Calculated properties

At the HSE06-D3(BJ) on r²SCAN+rVV10 geometries level, a bilayer of H-MoSTe (Te-Mo-S from the bottom) on WSe2 in AbA BcB stacking (sites lettered from the bottom, anions in capitals, strained to a common lattice) (remark: not checked against measurements) shows a potential step ΔV (upper minus lower vacuum) of -1567.6 mV.

According to HSE06-D3(BJ) on r²SCAN+rVV10 geometries, 5L WSe2 (AbA/CaC/AbA/CaC/AbA stacking) (sites lettered from the bottom, anions in capitals) (remark: not checked against measurements) has a potential step ΔV (upper minus lower vacuum) of 0.0 mV and an out-of-plane 2D polarisation (positive upwards) of 0.000 pC/m.

According to optB86b-vdW, a rhombohedral-stacked MoS2 bilayer in the AbA BcB configuration (under a vertical pressure of 2 GPa, sites lettered from the bottom, anions in capitals) (remark: not checked against measurements) has a potential step ΔV (upper minus lower vacuum) of -87.8 mV, a wavenumber of the rigid-layer shear mode of 29.1 cm^-1, a layer-breathing phonon frequency with the layers treated as rigid of 48.9 cm^-1, an energy difference between the two topmost valence bands at K of 97 meV and a ΔV (electrostatic potential averaged over atomic sites, top layer − bottom layer) of -85.1 mV.

At the HSE06-D3(BJ) on r²SCAN+rVV10 geometries level, a 5-layer stack of WS2 in AbA BcB AbA BcB AbA stacking (sites lettered from the bottom, anions in capitals) (remark: not checked against measurements) shows a potential step ΔV (upper minus lower vacuum) of 0.0 mV and an out-of-plane 2D polarisation (positive upwards) of 0.000 pC/m.

According to HSE06-D3(BJ) on r²SCAN+rVV10 geometries, a bilayer of WSSe (Se-W-S from the bottom) on MoSe2 midway between AbA BcB and AbA CaC stacking (sites lettered from the bottom, anions in capitals, strained to a common lattice) (remark: not checked against measurements) has a potential step ΔV (upper minus lower vacuum) of -710.2 mV.

According to HSE06-D3(BJ) on r²SCAN+rVV10 geometries, a bilayer of WSSe (Se-W-S from the bottom) on MoSSe (S-Mo-Se from the bottom) in AbA BaB stacking (sites lettered from the bottom, anions in capitals, strained to a common lattice) (remark: not checked against measurements) has a potential step ΔV (upper minus lower vacuum) of 61.0 mV.

At the HSE06-D3(BJ) on r²SCAN+rVV10 geometries level, a parallel bilayer of HfS2 on H-MoTe2 in AbA CaB stacking (sites lettered from the bottom, anions in capitals, strained to a common lattice) (remark: not checked against measurements) shows a potential step ΔV (upper minus lower vacuum) of 60.3 mV.

According to rev-vdW-DF2, a bilayer of WSSe (S-W-Se from the bottom) midway between AbA BaB and AbA CbC stacking (sites lettered from the bottom, anions in capitals) (remark: not checked against measurements) has a potential step ΔV (upper minus lower vacuum) of 1365.2 mV.

According to optB86b-vdW, a parallel bilayer of PtS2 on GaS in AbbA AbC stacking (sites lettered from the bottom, anions in capitals, strained to a common lattice) (remark: not checked against measurements) has a potential step ΔV (upper minus lower vacuum) of -65.1 mV.

At the rev-vdW-DF2 level, a parallel bilayer of Bi2Se3 on InSe in AbbA AbCaB stacking (sites lettered from the bottom, anions in capitals, strained to a common lattice) (remark: not checked against measurements) shows a potential step ΔV (upper minus lower vacuum) of -26.2 mV.

At the r²SCAN+rVV10 level, AbC AcB-stacked antiparallel bilayer SnS2 (sites lettered from the bottom, anions in capitals) (remark: not checked against measurements) shows a potential step ΔV (upper minus lower vacuum) of 7.2 mV, a ΔV (electrostatic potential averaged over atomic sites, top layer − bottom layer) of 7.1 mV and a Δne transferred from the lower to the upper layer of -0.22 ×10¹² cm⁻².

At the HSE06-D3(BJ) on r²SCAN+rVV10 geometries level, a 4-layer stack of GaSe in AbbA BccB AbbA BccB stacking (sites lettered from the bottom, anions in capitals) (remark: not checked against measurements) shows a potential step ΔV (upper minus lower vacuum) of -14.8 mV and an out-of-plane 2D polarisation (positive upwards) of -0.131 pC/m.

At the HSE06-D3(BJ) on r²SCAN+rVV10 geometries level, a bilayer of H-MoSTe (Te-Mo-S from the bottom) on MoSe2 midway between AbA BaB and AbA CbC stacking (sites lettered from the bottom, anions in capitals, strained to a common lattice) (remark: not checked against measurements) shows a potential step ΔV (upper minus lower vacuum) of -1494.4 mV.

According to rev-vdW-DF2, monolayer PtSe2 on monolayer HfS2 (parallel, AbC BcA stacking) (sites lettered from the bottom, anions in capitals, strained to a common lattice) (remark: not checked against measurements) has a potential step ΔV (upper minus lower vacuum) of 28.9 mV, a wavenumber of the rigid-layer shear mode of 12.0 cm^-1 and a layer-breathing phonon frequency with the layers treated as rigid of 27.6 cm^-1.

According to rev-vdW-DF2, a bilayer of H-WSTe (Te-W-S from the bottom) on WSe2 in AbA AbA stacking (sites lettered from the bottom, anions in capitals, strained to a common lattice) (remark: not checked against measurements) has a potential step ΔV (upper minus lower vacuum) of -1328.6 mV.

According to HSE06-D3(BJ) on r²SCAN+rVV10 geometries, a MoS2–WS2–MoS2 trilayer slab with atomic planes in the sequence AbA BcB CbC from bottom to top (sites lettered from the bottom, anions in capitals, strained to a common lattice) (remark: not checked against measurements) has a potential step ΔV (upper minus lower vacuum) of -49.3 mV and an out-of-plane 2D polarisation (positive upwards) of -0.437 pC/m.

At the optB86b-vdW level, an antiparallel bilayer of WSi2N4 on MoSi2N4 in AbBcBbA CbBaBbC stacking (sites lettered from the bottom, anions in capitals, strained to a common lattice) (remark: not checked against measurements) shows a potential step ΔV (upper minus lower vacuum) of 1.1 mV, a wavenumber of the rigid-layer shear mode of 8.7 cm^-1 and a layer-breathing phonon frequency with the layers treated as rigid of 28.4 cm^-1.

According to HSE06-D3(BJ) on r²SCAN+rVV10 geometries, AbC AcB-stacked antiparallel bilayer PtS2 (sites lettered from the bottom, anions in capitals) (remark: not checked against measurements) has a potential step ΔV (upper minus lower vacuum) of 91.8 mV.

According to optB86b-vdW, a parallel bilayer of boron phosphide on MoS2 midway between AbA Bc and AbA Ca stacking (sites lettered from the bottom, anions in capitals, strained to a common lattice) (remark: not checked against measurements) has a potential step ΔV (upper minus lower vacuum) of 220.0 mV.

At the optB86b-vdW level, a bilayer of α-In2Se3-type Ga2S3 (fourfold side down) in AbBcA AbBcA stacking (sites lettered from the bottom, anions in capitals) (remark: not checked against measurements) shows a potential step ΔV (upper minus lower vacuum) of -2813.9 mV.

At the optB86b-vdW level, 1L-MoSSe on 1L-MoSe2 (AbA/BaB, Se-Mo-S bottom to top) (sites lettered from the bottom, anions in capitals, strained to a common lattice) (remark: not checked against measurements) shows a potential step ΔV (upper minus lower vacuum) of -744.1 mV, a wavenumber of the rigid-layer shear mode of 19.2 cm^-1 and a layer-breathing phonon frequency with the layers treated as rigid of 32.0 cm^-1.

At the HSE06-D3(BJ) on r²SCAN+rVV10 geometries level, an antiparallel bilayer of CdI2-type CaCl2 on InSe midway between AbbA BaC and AbbA CbA stacking (sites lettered from the bottom, anions in capitals, strained to a common lattice) (remark: not checked against measurements) shows a potential step ΔV (upper minus lower vacuum) of 67.2 mV.

At the HSE06-D3(BJ) on r²SCAN+rVV10 geometries level, a 5-layer stack of BN in Ab Ca Ac Ca Ac stacking (sites lettered from the bottom, anions in capitals) (remark: not checked against measurements) shows a potential step ΔV (upper minus lower vacuum) of -114.5 mV and an out-of-plane 2D polarisation (positive upwards) of -1.014 pC/m.

According to optB86b-vdW, a bilayer of MoSSe (S-Mo-Se from the bottom) in AbA BcB stacking (sites lettered from the bottom, anions in capitals) (remark: not checked against measurements) has a potential step ΔV (upper minus lower vacuum) of 1329.5 mV, a wavenumber of the rigid-layer shear mode of 20.6 cm^-1 and a layer-breathing phonon frequency with the layers treated as rigid of 32.6 cm^-1.